DFT results

r²SCAN+SOC run on monoclinic indium tantalate, uniaxial [010] strain of +1% finished: elastic strain energy = 0.634 meV/atom, stress along the uniaxial loading direction (positive for tension) = 1.680 GPa